DFT results

Compound	Case	Functional	Remark	Result
amorphous In-Ga oxide (In:Ga = 1:2)	Ga atom (bonded to 4 O at 1.83 to 1.88 Å), defect-free, quenched sample 6	LAK on r²SCAN geometries	such values missed their lab check; a learned potential made the glass	gallium-71 quadrupolar coupling C_Q 26.4 MHz
amorphous In-Ga-O with In:Ga = 2:1	Ga atom (bonded to 5 O; 3.31 Å from the defect) at interstitial H (charge -1; as a hydroxyl; nearest metals In at 2.6 Å, In at 2.6 Å, In at 2.6 Å, Ga at 2.8 Å and In at 2.9 Å)	HSE06 on r²SCAN geometries	such values missed their lab check; a learned potential made the glass; it may ionize in a larger cell; metals trap two of the electrons, and in HSE06 such forms are almost never as stable as charge +1; the sign means little, as η is near 1	gallium-71 quadrupolar coupling C_Q 8.5 MHz
amorphous Ga2O3	Ga atom (bonded to 3 O; to 4 O without the defect; 2.56 Å from the defect) at an O vacancy (charge +2; the missing O was bonded to 3 Ga; nearest metals Ga at 2.4 Å, Ga at 2.5 Å, Ga at 2.7 Å, Ga at 3.1 Å and Ga at 3.7 Å)	r2SCAN meta-GGA	such values missed their lab check; a learned potential made the glass; includes a lasting rearrangement of the glass	gallium-71 quadrupolar coupling C_Q 58.5 MHz; EFG asymmetry parameter η 0.21
amorphous Ga-Zn oxide (Ga:Zn = 1:1)	Ga atom (bonded to 4 O; 3.88 Å from the defect) at an O vacancy (charge 0; the missing O was bonded to 1 Ga and 2 Zn; nearest metals Zn at 1.4 Å, Ga at 1.7 Å, Zn at 1.9 Å, Ga at 3.1 Å and Ga at 3.4 Å)	r2SCAN meta-GGA	such values missed their lab check; a learned potential made the glass	gallium-71 quadrupolar coupling C_Q 14.0 MHz; EFG asymmetry parameter η 0.66
amorphous indium gallium zinc oxide with an atomic ratio of In:Ga:Zn = 2:3:1	Ga atom (bonded to 5 O; 2.58 Å from the defect) at an O vacancy (charge 0; the missing O was bonded to 2 In and 2 Ga; nearest metals Ga at 1.7 Å, In at 1.9 Å, Ga at 2.6 Å, In at 2.7 Å and Ga at 3.6 Å)	HSE06 on r²SCAN geometries	such values missed their lab check; a learned potential made the glass	gallium-71 quadrupolar coupling C_Q 25.0 MHz
amorphous indium gallium zinc oxide with an atomic ratio of In:Ga:Zn = 3:2:1	Ga atom (bonded to 4 O at 1.80 to 1.89 Å), defect-free, melt-quenched sample 6	r²SCAN with semicore states	such values missed their lab check; a learned potential made the glass	gallium-71 quadrupolar coupling C_Q 22.5 MHz
amorphous indium gallium zinc oxide with an atomic ratio of In:Ga:Zn = 1:3:2	Ga atom (bonded to 4 O at 1.82 to 1.92 Å), defect-free, melt-quenched sample 8	LAK on r²SCAN geometries	such values missed their lab check; a learned potential made the glass	gallium-71 quadrupolar coupling C_Q 20.7 MHz
amorphous Ga-Zn-O with Ga:Zn = 1:2	Ga atom (with a share of the trapped electrons; neighbours O at 1.89, 1.96 and 1.97 Å; nearest metal Zn at 2.41 Å; 5.71 Å from the defect) at interstitial H (charge -1; as a hydroxyl; nearest metals Zn at 2.2 Å, Zn at 2.4 Å, Zn at 2.4 Å, Zn at 2.5 Å and Zn at 2.6 Å)	HSE06 on r²SCAN geometries	such values missed their lab check; a learned potential made the glass; metals trap two of the electrons, and in HSE06 such forms are almost never as stable as charge +1; includes a lasting rearrangement of the glass	gallium-71 quadrupolar coupling C_Q -30.4 MHz; EFG asymmetry parameter η 0.50
amorphous In-Ga-O with In:Ga = 1:5	Ga atom (bonded to 4 O; 3.29 Å from the defect) at an O vacancy holding one H (charge +1; as H on metal; the missing O was bonded to 1 In and 2 Ga; nearest metals Ga at 1.6 Å, Ga at 2.0 Å, In at 2.5 Å, Ga at 3.3 Å and Ga at 3.6 Å)	LAK on r²SCAN geometries	such values missed their lab check; a learned potential made the glass	gallium-71 quadrupolar coupling C_Q -19.5 MHz
amorphous indium gallium zinc oxide with an atomic ratio of In:Ga:Zn = 1:3:6	Ga atom (bonded to 4 O at 1.82 to 1.95 Å), defect-free, melt-quenched sample 8	LAK on r²SCAN geometries	such values missed their lab check; a learned potential made the glass	gallium-71 quadrupolar coupling C_Q 19.9 MHz
amorphous Ga-Zn-O with Ga:Zn = 2:1	Ga atom (bonded to 4 O; 3.15 Å from the defect) at an O vacancy holding one H (charge +1; as H on metal; the missing O was bonded to 2 Ga and 1 Zn; nearest metals Ga at 1.7 Å, Zn at 3.0 Å, Ga at 3.0 Å, Ga at 3.2 Å and Ga at 3.5 Å)	r2SCAN meta-GGA	such values missed their lab check; a learned potential made the glass; includes a lasting rearrangement of the glass	gallium-71 quadrupolar coupling C_Q 15.7 MHz; EFG asymmetry parameter η 0.22
amorphous In-Ga-O with In:Ga = 1:1	Ga atom (neighbours O at 1.82, 1.83 and 1.86 Å; H at 1.60 Å; nearest metal Ga at 3.13 Å; 1.6 Å from the defect) at an O vacancy with one H 2.1 Å away (charge -1; as H on metal; the missing O was bonded to 3 Ga; the metals nearest to the vacant site are Ga at 1.7 Å, In at 1.7 Å, Ga at 2.7 Å, Ga at 3.3 Å and Ga at 3.4 Å)	LAK on r²SCAN geometries	such values missed their lab check; a learned potential made the glass; metals trap two of the electrons, and in HSE06 such forms are almost never as stable as charge +1; includes a lasting rearrangement of the glass	gallium-71 quadrupolar coupling C_Q -11.4 MHz; EFG asymmetry parameter η 0.62
amorphous In-Ga-Zn oxide (In:Ga:Zn = 1:4:1)	Ga atom (bonded to 4 O; 2.92 Å from the defect) at an O vacancy holding two H (charge +2; as one H on metal and a hydroxyl; the missing O was bonded to 1 In, 1 Ga and 1 Zn; nearest metals Ga at 2.0 Å, In at 2.2 Å, Zn at 2.2 Å, Ga at 3.2 Å and Ga at 3.8 Å)	r2SCAN meta-GGA	such values missed their lab check; a learned potential made the glass	gallium-71 quadrupolar coupling C_Q -12.6 MHz; EFG asymmetry parameter η 0.66
amorphous Ga-Zn oxide (Ga:Zn = 5:1)	Ga atom (bonded to 4 O; 2.90 Å from the defect) at an O vacancy holding two H (charge 0; as two H on metals; the missing O was bonded to 2 Ga and 1 Zn; nearest metals Ga at 1.7 Å, Ga at 1.9 Å, Zn at 2.0 Å, Ga at 3.0 Å and Ga at 3.2 Å)	r2SCAN meta-GGA	such values missed their lab check; a learned potential made the glass	gallium-71 quadrupolar coupling C_Q -21.7 MHz; EFG asymmetry parameter η 0.63
a-InGaZnO₄ cooled at a rate of 3 × 10¹² K/s	Ga atom (bonded to 4 O; 2.75 Å from the defect) at an O vacancy holding two H (charge 0; as two H on metals; the missing O was bonded to 2 In and 2 Zn; nearest metals In at 2.0 Å, Zn at 2.0 Å, Zn at 2.2 Å, In at 2.7 Å and Ga at 3.3 Å)	LAK on r²SCAN geometries	such values missed their lab check; a learned potential made the glass	gallium-71 quadrupolar coupling C_Q -21.4 MHz
amorphous indium gallium zinc oxide with an atomic ratio of In:Ga:Zn = 1:2:1	Ga atom (bonded to 4 O; 3.55 Å from the defect) at interstitial H (charge -1; as H on metal; nearest metals Zn at 1.6 Å, Ga at 1.8 Å, Ga at 2.6 Å, Ga at 3.2 Å and In at 3.2 Å)	LAK on r²SCAN geometries	such values missed their lab check; a learned potential made the glass; usually not the lowest form at this charge; includes a lasting rearrangement of the glass; the sign means little, as η is near 1	gallium-71 quadrupolar coupling C_Q -10.8 MHz
amorphous indium gallium zinc oxide with an atomic ratio of In:Ga:Zn = 5:1:6	Ga atom (bonded to 4 O at 1.83 to 1.87 Å), defect-free, melt-quenched sample 5	r²SCAN with semicore states	such values missed their lab check; a learned potential made the glass	gallium-71 quadrupolar coupling C_Q 6.9 MHz
amorphous In-Ga-Zn oxide (In:Ga:Zn = 5:1:3)	Ga atom (bonded to 5 O; 2.37 Å from the defect) at interstitial H (charge -1; as H on metal; nearest metals Zn at 1.7 Å, Zn at 1.9 Å, In at 2.3 Å, Ga at 2.4 Å and Zn at 3.1 Å)	r2SCAN meta-GGA	such values missed their lab check; a learned potential made the glass; usually not the lowest form at this charge	gallium-71 quadrupolar coupling C_Q 21.1 MHz; EFG asymmetry parameter η 0.89